Computed values

Task: estimate the DFT-HSE06 result for Au6GdSi2 (space group P4/mmm, tetragonal).
Answer: V/N 18.1 Å³/atom

Q: What does DFT-PBEsol give for SnAuRhTi (space group F-43m, cubic)?
A: The calculated electronic band gap is 0.00 eV.

Q: What does DFT-PBEsol give for SnY3Mg2 (space group P-3m1, trigonal)?
A: The lowest q = 0 optical phonon frequency ν_opt (minus sign if imaginary) is 76.47 cm⁻¹.

Q: What does DFT-r2SCAN give for Bi4Cd5Sr (space group P-3m1, trigonal) (-0.5% uniaxial strain along [11-20])?
A: The V/N is 31.0 Å³/atom.

Task: estimate the DFT-HSE06 result for ordered Ba0.5Ca0.5Zn2As2 (space group Cmmm, orthorhombic).
Answer: calculated electronic band gap 0.69 eV

Task: estimate the BLYP result for InMg5 (space group Amm2, orthorhombic).
Answer: formation enthalpy -0.03 eV atom⁻¹

Q: What does MACE-MPA-0 (machine-learned potential) give for Na3TaSe4 (space group I-42m)?
A: The B0 is 22 GPa.

Q: What does rVV10 give for C6H10N2O4 (space group Ibam, orthorhombic)?
A: The calculated Eg^dir is 1.481 eV.

Task: estimate the DFT-PBEsol result for ordered Hg0.2Mg0.4Zn0.4S0.2Te0.8 (space group P1, triclinic).
Answer: hole effective mass (harmonic mean over directions) 0.268 m_0

Task: estimate the DFT-PBEsol result for ordered In0.5Ga0.5As0.25Sb0.75 (space group R-3m, rhombohedral) (-1.5% uniaxial strain along [0001]).
Answer: strain-induced change in total energy 0.455 meV/atom and stress along the uniaxial loading direction (positive for tension) -0.412 GPa

Q: What does DFT-PBEsol give for CoNi2Ga (space group P4/mmm) (-3% biaxial strain in the (001) plane, other dimensions held)?
A: The magnetic moment per atom is 0.43 Bohr magnetons per atom.

Task: estimate the DFT-PBEsol result for CdMnZr2 (space group P4/mmm, tetragonal) (at 7.5 GPa).
Answer: V/N 17.3 Å³/atom